Calculated properties

rev-vdW-DF2 predicts that an adlayer of SiCl on Si-terminated hexagonal MoSi2(10-11) (1.07 nm² cell) has a work function (0.9 per nm²) of 5.13 eV, a mean Bader charge per adsorbate (0.9 per nm²) of -0.11 e, a work function (1.9 per nm²) of 5.20 eV, a mean Bader charge per adsorbate (1.9 per nm²) of -0.12 e, a work function (2.8 per nm²) of 5.28 eV and a mean Bader charge per adsorbate (2.8 per nm²) of -0.11 e.
RPBE//r²SCAN+rVV10 gives initially unpassivated copper (110) surface with sulfur adsorbed to an areal density of 11.2 atoms/nm² (0.72 nm² surface cell) (remark: a rebuilt layer, which a real surface needn't reach; r2SCAN+rVV10 missed its lab check on level shifts) a work function of 5.14 eV and a change in work function from the unmodified surface of 0.85 eV.